Simulation summary

| formula | space group | case | theory | remark | result |
|---|---|---|---|---|---|
| monoclinic HfO2 | - | Ni_i, charge +1, spin 1/2, about Ci symmetry, nucleus: Ni with 4 O at 1.98 to 1.99 Å and 2 Hf at 2.47 to 2.48 Å, part of the defect and with the most spin | PBEsol on HSE06 geometries | not checked against measurements | nuclear quadrupole coupling constant e²qQ/h of ⁶¹Ni -18.1 MHz |
| Ni3Al | No. 221 | C bound to the Ni vacancy | RPBE on rescaled r2SCAN geometries | not checked against measurements; run without spin, though r2SCAN would give the crystal moments | common logarithm of the vacancy content per matrix atom that puts half of the C in C–vacancy complexes at 100 °C -1.9; common logarithm of the vacancy content per matrix atom that puts half of the C in C–vacancy complexes at 400 °C -1.5; common logarithm of the vacancy content per matrix atom that puts half of the C in C–vacancy complexes at 800 °C -1.3 |
| amorphous In-Ga-Zn oxide (In:Ga:Zn = 3:2:1) | - | O atom (bonded to 2 In and 2 Ga; 3.41 Å from the defect) at an O vacancy holding one H (charge +1; as H on metal; the missing O was bonded to 2 In and 1 Zn; nearest metals In at 1.9 Å, Zn at 2.3 Å, In at 2.6 Å, Ga at 2.9 Å and Ga at 3.3 Å) | r2SCAN | not checked against measurements; a learned potential made the glass; includes a lasting rearrangement of the glass; without the cell's charged background, about 0.2 eV higher per unit of positive charge; with the core hole its sign may differ | initial-state chemical shift of the O 1s binding energy from its mean in the defect-free film 0.43 eV; initial-state O 1s core-level shift (CLS) from the same atom's binding energy in the pristine structure 0.08 eV |
| Al0.67Sc0.33N:Ca (rock salt, 6.25 cation% Ca, 2.08% of N sites vacant for charge compensation) | - | zero stress, one Al29Sc16Ca3N47 special quasirandom structure (SQS) | HSE06 on r2SCAN+rVV10 geometries | the same calculation in r2SCAN+rVV10 missed its lab check | relative energy (wurtzite phase = 0) 111.6 meV per formula unit |
| interstitial C at the coincidence interface of tetragonal WSi2(110) with Ti-terminated TiN(111) | - | most stable interstitial site, one solute atom per 0.71 nm², matched at 4:9 surface cells, rotated by 0.2°, TiN strained by 1.2% and 0.4% | r2SCAN | not checked against measurements; an idealized interface, with no sites tried inside the TiN | ΔE_seg (bulk interstitial reference in WSi2, negative = segregation favored) -3.90 eV |
| wet-etch step in which aqueous OH⁻ breaks the Hf-O bond of the HfO2 cluster model Hf(OH)3-OHf(OH)3 | - | 2 extra explicit H2O, [etchant] = 1 M, hydrolysis pathway | LC-ωPBE-D3(BJ)/SMD//B3LYP-D4 | this method missed its lab check; the change with temperature is unreliable; the metal has fewer neighbors than in many solids, so may react far more easily than its film; the metal may hold too few waters; ωB97M-V's barriers on metals are below measured ones; forms with a further bridge, which can be much lower, were left out | log10 of the per-bond transition state theory rate in s⁻¹ at 80 °C in 1 M etchant 4.2 |
| pristine TiN(100) | - | reaction [C5HF6O2]* + MoO2Cl2 → Cl* + [C5HF6O2]MoO2Cl* at a full inhibitor layer of hexafluoroacetylacetone (enol) (bound by Hhfac → C5HO2F6* + ½ H2; 2.8 per nm²), supercell area 1.78 nm², p_gas = 10 Pa | transition-state theory on optB88-vdW//r2SCAN+rVV10 | not checked against measurements; its electronic state is in doubt; with estimated vibrations | base-10 logarithm of the unimolecular rate constant from the adsorbed state in s⁻¹ at 400 °C -8.0 |
| neutral Mn atom interacting with a neutral Se atom in vacuum | - | different orbitals for different spins, lowest state found | scalar-relativistic r2SCAN | - | S² expectation value at an internuclear distance of 1.2 Å 8.76; S² expectation value at an internuclear distance of 1.3 Å 8.76; S² expectation value at an internuclear distance of 1.4 Å 8.77; S² expectation value at an internuclear distance of 1.5 Å 8.78; S² expectation value at an internuclear distance of 1.6 Å 8.79; S² expectation value at an internuclear distance of 1.8 Å 8.82 |
| O vacancy in an orthorhombic-phase Hf0.5Zr0.5O2 stack with TiN(111) top and bottom electrodes and an additional 5.6 O atoms/nm² | - | (2 Hf, 1 Zr)-coordinated site in the orthorhombic Hf0.5Zr0.5O2 film, 3.9 Å off the outer plane of electrode atoms at interface no. 1, 6.3×10¹³ defects per cm² | r2SCAN | one site in one model | ΔN_Bader of the electrode due to the defect (positive for electrons gained) -0.01; smallest Hf-Hf separation across the vacancy 3.28 Å |
| gaseous AsH2(NEtMe) | - | name: (ethylmethylamino)arsine | CCSD(T)//ωB97X-D3(BJ) | not checked against measurements | vertical IP 8.41 eV |
| fully strained Al0.25Ga0.75As epilayer on GaAs(001) | - | mean line of the regular As atoms inside the GaAs in a stack | PBEsol ΔSCF on HSE06 geometries | one small model of the interface; the alloy is an ordered stand-in | As 3d XPS chemical shift relative to the free AsH3 molecule (solid referred to the valence band edge of GaAs, molecule to the vacuum level) -7.94 eV |
| the aqueous cleavage of the In-Sb bond of InCl2(H2O)-SbH2 (a cluster model of InSb) by H3PO4 | - | 3 further explicit waters, etchant at 1 mol/L, a path on which the metal first binds the new group | ωB97M-V/SMD//B3LYP-D4 | this method missed its lab check; the metal has fewer neighbors than in many solids, so may react far more easily than its film; the metal may hold too few waters; ωB97M-V's barriers on metals are below measured ones | ΔG‡(25 °C, largest rise from reactants or any earlier minimum) 100.0 kJ/mol; log10 of the per-bond transition state theory rate in s⁻¹ at 25 °C in 1 M etchant -4.7 |
| pristine iridium (111) substrate | - | C atom (bonded to 3 H and N; one of 8 alike) of intact adsorbed Sn(NMe2)4, areal coverage of 0.98 per square nanometer | r2SCAN ΔSCF on r2SCAN+rVV10 geometries | not checked against measurements; partly dissociated, with a bond stretched by over 18%; at best metastable, as a reacted form is lower; a charge-transfer final state, so the main line may lie higher | work-function-corrected C 1s binding energy shift (adsorbate-free surface Φ added) from C bonded to 3 H and N in tetrakis(dimethylamido)tin(IV) vapour -0.40 eV; final-state (screening) part of the C 1s shift (relative to C bonded to 3 H and N in gaseous Sn(NMe2)4, after adding the adsorbate-free surface's work function) -1.64 eV |
| MoSi2 | I4/mmm | C11b structure, under a constant hydrostatic pressure of 4 GPa, in shear on (110) along [1-11], other stresses relaxed, stress and strain counted from the hydrostatic state | r2SCAN | - | normal strain ε_n across the shear plane at γ = 21% 2.8 %; normal strain ε_n across the shear plane at γ = 24.5% 3.7 %; normal strain ε_n across the shear plane at γ = 28% 4.6 %; normal strain ε_n across the shear plane at γ = 31.5% 5.3 % |
| CuCl adsorbed on Al-terminated θ-CuAl2(001) precovered with 2.7 Al per nm² | - | supercell area of 1.46 nm² | rev-vdW-DF2 | the surface itself rearranges; an adsorbed state may be short-lived | Bader net charge Q_ads -1.95 e; Δφ on adsorption 0.14 eV; highest-frequency harmonic mode of the adsorbate 275 cm^-1 |
| clean (110) surface of molybdenum | - | reaction Ru(EtCp)2 → Ru(EtCp)* + EtCp* (Ru(EtCp)2 = bis(ethylcyclopentadienyl)ruthenium) at a full inhibitor layer of acetylacetone (enol) (bound by Hacac → C5H7O2* + ½ H2; 3.3 per nm²), supercell area 1.54 nm², p_gas = 10 Pa | transition-state theory on rev-vdW-DF2//r2SCAN+rVV10 | not checked against measurements; a surface atom is drawn up, over an unknown barrier; from a constrained structure, not a true saddle; its electronic state is in doubt; with estimated vibrations | base-10 logarithm of the unimolecular rate constant from the adsorbed state in s⁻¹ at 250 °C -49.2 |
| dried amorphous SiO2, with strained, exposed Si and 1.4 free OH per nm² | - | reaction Ru(tmm)(CO)3 → Ru(tmm)(CO)2* + CO (Ru(tmm)(CO)3 = tricarbonyl(trimethylenemethane)ruthenium) at a full inhibitor layer of aniline (bound by aniline → C6H6N* + H*; 1.4 per nm²), 1.45 nm² cell, gas at 10 Pa | transition-state theory on HSE06-D3(BJ)//r2SCAN+rVV10 | not checked against measurements; an unconfirmed saddle; one patch of a glass that a learned potential made; the slab has a lower form; with estimated vibrations | base-10 logarithm of the unimolecular rate constant from the adsorbed state in s⁻¹ at 250 °C -5.3 |
| β-Si3N4 | - | C_Si-C_Si pair, charge -1, spin 1/2, about C1 symmetry, nucleus: Si with 4 N at 1.63 to 1.80 Å, 2.98 Å from the atom with the most spin | r2SCAN on HSE06 geometries | this charge is never the stable one; the isotropic part lacks core polarization | isotropic hyperfine interaction with the ²⁹Si nucleus -48.8 MHz; anisotropic part b of the silicon-29 hyperfine interaction (where A∥ = a + 2b) -2.63 MHz |
| 4H-SiC:Ga (P63mc, [Ga] = 3.0×10²¹ cm⁻³, 6.25% of C sites) | - | periodically repeated neutral dopants, h site coordinated by 4 Si, r2SCAN lattice constants of the pristine host, site symmetry 3m, no SOC | r2SCAN | not checked against measurements; another form is close in energy, and other methods may prefer it; one dopant per cell can't show mixed charge states | number of free carriers per dopant atom in the host bands 0.00 |
| SiOₓ (amorphous, x = 1.75, cell formula Si40O70) | - | reaction Si-O + HF → Si-F + H-O of one molecule with one Si-O bond, single 1.63 Å bond picked for low TS energy, attacked Si 4-fold coordinated by O, leaving O 2-fold coordinated by Si, bond angle at that O 119° | rev-vdW-DF2 on r2SCAN+rVV10 geometries | barely checked against measurements; the glass is a bond-switching model; probably about 0.2 eV too low, to judge by coupled cluster on molecules; the attacked bond doesn't fully break | transition state energy E_TS (referenced to the free gas and pristine glass) 0.45 eV; transition-state energy above the molecule's lowest state beside the bond 0.69 eV |
| B-Ta2O5 | - | Ge_Ta | DD-RSH-CAM | this charge state isn't settled | Ge–O nearest-neighbour bond length for charge -3 1.89 Å; Δr(Ge) from the lattice site, q = -3 0.21 Å |
| B1-MgO/B1-BeO (110) superlattice | - | 2/2 periodicity in cation planes, mechanically free, P1 space group, pseudocubic axes chosen so that a ≤ b | PBEsol | the same calculation in PBEsol on the r2SCAN+rVV10 structure missed its lab check; the rock-salt cell is probably only metastable | clamped-ion permittivity ε_∞,a 3.13; high-frequency dielectric constant along b 3.12; cc component of the high-frequency dielectric tensor ε_∞ 3.12 |
| GaAs | No. 216 | primary As recoil, one 24.8 eV recoil event along [-0.08 -1 -0.75] in a 144-atom cell at 0 K, 4-fold coordinated by Ga, launched 33° from the vector to a bonded neighbour, initial line of flight passing 0.6 Å from the As atom 4.0 Å ahead | PBEsol on r2SCAN geometries | not checked against measurements | highest potential energy of any trajectory frame, referenced to the ideal crystal 16.69 eV |
| bixbyite In2O3 | No. 206 | Zr_In, minimum-energy configuration at every charge state | DD-r2SCAN | not checked against measurements | charge-state +1 relaxation volume, Fermi level pinned to the valence band edge -0.2 Å³; V_rel (q = +1, E_F = CBM) 5.5 Å³; lowest (most negative or least positive) strain derivative of the formation energy among defect orientations, (001) biaxial tension, charge state +1, Fermi level at the valence band maximum -5 meV/%; upper bound over defect orientations of the formation energy change per unit tensile biaxial strain in the (001) plane, charge +1, Fermi level at VBM 8 meV/%; lowest slope of formation energy vs. tensile strain among defect orientations, uniaxial stress along [110], charge +1, Fermi level at the valence band maximum -5 meV/%; strain coefficient of the formation energy (tension positive) for uniaxial loading along [110] with free lateral relaxation, most positive over orientations, charge +1, Fermi level at E_V 7 meV/% |